DFT results

Ni2Al3 in P-3m1, trigonal, Cu_{Al} center, the lowest of the inequivalent sites, rich limits set by the pure elements or spontaneous vacancies, ignoring other compounds; optB86b-vdW on r²SCAN geometries (remark: not checked against measurements); Cu impurity formation energy in the Ni-rich limit, referenced to bulk Cu: 0.25 eV; Cu impurity formation energy in the Al-rich limit, referenced to bulk Cu: 1.28 eV
ZrSi2 in Cmcm, orthorhombic, Sb_{Si} center, the lowest of the inequivalent sites; optB86b-vdW on r²SCAN geometries (remark: not checked against measurements); defect formation energy of dissolved Sb, chemical potentials fixed by bulk Sb and bulk Si: 0.87 eV
RuTi in Pm-3m, cubic, Nb_{Ru} center, rich limits set by the pure elements or spontaneous vacancies, ignoring other compounds; RPBE on r²SCAN geometries (remark: not checked against measurements); Nb impurity formation energy in the Ru-rich limit, referenced to bulk Nb: 1.59 eV; Nb impurity formation energy in the Ti-rich limit, referenced to bulk Nb: 0.11 eV
ZrC in Fm-3m, cubic, Pt_{i} center; RPBE on r²SCAN geometries (remark: not checked against measurements; it pushes an atom of C off its site); E_sol(Pt) vs. bulk Pt: 5.62 eV
V2AlC in P63/mmc, hexagonal, Be_{C} center; RPBE on r²SCAN geometries (remark: not checked against measurements); defect formation energy of dissolved Be, carbon chemical potential from diamond, Be from its bulk: 3.06 eV
an extra Ir atom in amorphous MgAl2O4, charge +3, Fermi level at mid-gap, mean over cells' lowest sites; PBEsol on r²SCAN geometries (remark: not checked against measurements; a learned potential made the glass); incorporation energy with respect to bulk Ir: 5.70 eV; solution energy relative to a free Ir atom: -2.68 eV
amorphous TiSi2O6 with one added Rh atom, charge -1, Fermi level at mid-gap, mean over cells' lowest sites; PBEsol on r²SCAN geometries (remark: not checked against measurements; a learned potential made the glass); incorporation energy with respect to bulk Rh: 3.97 eV; solution energy relative to a free Rh atom: -2.70 eV
RhAl in Pm-3m, Os on Al's site; optB86b-vdW on r²SCAN geometries (remark: not checked against measurements); defect formation energy of dissolved Os, chemical potentials fixed by bulk Os and bulk Al: 4.48 eV
an extra Ag atom in organosilicate glass (SiCOH) with one methyl group to three Si, charge +1, Fermi level at mid-gap, mean over cells' lowest sites; r²SCAN+rVV10 on r²SCAN geometries (remark: not checked against measurements; the glass is a bond-switching model); incorporation energy with respect to bulk Ag: 1.90 eV; solution energy relative to a free Ag atom: -1.27 eV
NiSi in Pnma, orthorhombic, Hf_{Si} center; optB86b-vdW on r²SCAN geometries (remark: not checked against measurements); defect formation energy of dissolved Hf, chemical potentials fixed by bulk Hf and bulk Si: 0.71 eV
AuAl2 in Fm-3m, Ti on Al's site, rich limits set by the pure elements or spontaneous vacancies, ignoring other compounds; RPBE on r²SCAN geometries (remark: not checked against measurements); Ti impurity formation energy in the Au-rich limit, referenced to bulk Ti: -0.10 eV; Ti impurity formation energy in the Al-rich limit, referenced to bulk Ti: 0.53 eV
amorphous phase of CaMgSi2O6, one H2O molecule, at one cell's lowest site, centred 2.16 Å from the nearest atom of the undisturbed glass, closest contact H to O 1.51 Å; r²SCAN+rVV10 (remark: not checked against measurements; a learned potential made the glass; bonds of the glass change; for the intact gas, which may also react with the glass); E_sol (vs. free gas, < 0 if bound): -1.08 eV; zero-point energy (ZPE) contribution to the energy of solution: 0.13 eV
W2N in I41/amd, tetragonal, Fe_{i} center; PBEsol on r²SCAN geometries (remark: not checked against measurements; the host's order may not be its lowest; a lower, disordered structure isn't counted); E_sol(Fe) vs. bulk Fe: 3.69 eV
amorphous phase of GeSe2, one N2 molecule, at one cell's lowest site, centred 3.61 Å from the nearest atom of the undisturbed glass, closest contact N to Se 3.53 Å; PBE0-D3(BJ) on r²SCAN+rVV10 geometries (remark: not checked against measurements; a learned potential made the glass); E_sol (vs. free gas, < 0 if bound): -0.27 eV
Ti2CN in I41/amd, tetragonal, Ir_{N} center, an ordered alloy; optB86b-vdW on r²SCAN geometries (remark: not checked against measurements); heat of solution of iridium (references: bulk Ir, N2): 7.88 eV
TaN in P-62m, hexagonal, Mn_{N} center; RPBE on r²SCAN geometries (remark: not checked against measurements; may not be converged with the cell's size); heat of solution of manganese (references: bulk Mn, N2): 6.11 eV
NbB2 in P6/mmm, hexagonal, Ir_{Nb} center; DFT (r2SCAN) (remark: not checked against measurements; the ideal crystal is unstable in this method); defect formation energy of dissolved Ir, chemical potentials fixed by bulk Ir and bulk Nb: 3.51 eV
an extra Ru atom in amorphous WO3, charge +1, Fermi level at mid-gap, mean over cells' lowest sites; r²SCAN+rVV10 on r²SCAN geometries (remark: not checked against measurements; a learned potential made the glass; the glass settled further in some cells; charge or spin leaves the guest in some cells); incorporation energy with respect to bulk Ru: 0.31 eV; solution energy relative to a free Ru atom: -6.36 eV
TiN in Fm-3m, cubic, Be_{N} center, rich limits set by the pure elements or spontaneous vacancies, ignoring other compounds; optB86b-vdW on r²SCAN geometries (remark: not checked against measurements); Be impurity formation energy in the Ti-rich limit, referenced to bulk Be: 2.16 eV; Be impurity formation energy in the N-rich limit, referenced to bulk Be: 4.67 eV
Al in Fm-3m, cubic, Li_{Al} center; PBEsol on r²SCAN geometries (remark: not checked against measurements); E_sol(Li) vs. bulk Li: -0.35 eV
amorphous SrTiO3 with one added La atom, charge +3, Fermi level at mid-gap, mean over cells' lowest sites; r²SCAN+rVV10 on r²SCAN geometries (remark: not checked against measurements; a learned potential made the glass); incorporation energy with respect to bulk La: -5.87 eV; solution energy relative to a free La atom: -10.08 eV
MoP in P-6m2, hexagonal, Rh_{Mo} center, rich limits set by the pure elements or spontaneous vacancies, ignoring other compounds; PBEsol on r²SCAN geometries (remark: not checked against measurements); Rh impurity formation energy in the Mo-rich limit, referenced to bulk Rh: 1.19 eV; Rh impurity formation energy in the P-rich limit, referenced to bulk Rh: -0.34 eV
NiSi2 in Fm-3m, cubic, Cd_{Si} center; PBEsol on r²SCAN geometries (remark: not checked against measurements); defect formation energy of dissolved Cd, chemical potentials fixed by bulk Cd and bulk Si: 0.77 eV
WC in P-6m2, hexagonal, Cl bound to the C vacancy, Cl next to 6 W and 8 C, including the vacancy's formation, Cl taken from Cl2 gas, removed C referred to the pure element; DFT (r2SCAN) (remark: not checked against measurements); solution energy E_sol excluding zero-point energy: 3.27 eV; E_sol (with ZPE): 3.33 eV
V2N in P-31m, interstitial Fe; PBEsol on r²SCAN geometries (remark: not checked against measurements); E_sol(Fe) vs. bulk Fe: 3.34 eV
Nb4N3 in I4/mmm, Mn on Nb's site, the lowest of the inequivalent sites; DFT (r2SCAN) (remark: not checked against measurements); defect formation energy of dissolved Mn, chemical potentials fixed by bulk Mn and bulk Nb: 1.23 eV
TiAl3 in I4/mmm, tetragonal, Os_{Al} center, the lowest of the inequivalent sites, rich limits set by the pure elements or spontaneous vacancies, ignoring other compounds; DFT (r2SCAN) (remark: not checked against measurements); Os impurity formation energy in the Ti-rich limit, referenced to bulk Os: -0.12 eV; Os impurity formation energy in the Al-rich limit, referenced to bulk Os: 0.46 eV
RuSi in Pm-3m, cubic, Sn_{Ru} center; optB86b-vdW on r²SCAN geometries (remark: not checked against measurements; may not be converged with the cell's size); defect formation energy of dissolved Sn, chemical potentials fixed by bulk Sn and bulk Ru: 5.77 eV
Nb2N in P-31m, trigonal, W_{i} center; DFT (r2SCAN) (remark: not checked against measurements); E_sol(W) vs. bulk W: 6.60 eV
amorphous GeS2, one triplet O2 molecule, at one cell's lowest site, centred 3.28 Å from the nearest atom of the undisturbed glass, closest contact O to S 3.15 Å; r²SCAN+rVV10 (remark: not checked against measurements; a learned potential made the glass; the search can miss sites where the gas takes an electron or reacts); E_sol (vs. free gas, < 0 if bound): -0.26 eV; zero-point energy (ZPE) contribution to the energy of solution: 0.02 eV
atomic Ni incorporated interstitially in a-C:H ([H] = 36 at.%), charge +1, Fermi level at mid-gap, mean over cells' lowest sites; PBEsol on r²SCAN geometries (remark: not checked against measurements; the glass is a bond-switching model); incorporation energy with respect to bulk Ni: 2.01 eV; solution energy relative to a free Ni atom: -3.45 eV
amorphous LaAlO3 with one added W atom, charge 0, mean over cells' lowest sites; r²SCAN+rVV10 on r²SCAN geometries (remark: not checked against measurements; a learned potential made the glass); incorporation energy with respect to bulk W: 4.93 eV; solution energy relative to a free W atom: -3.42 eV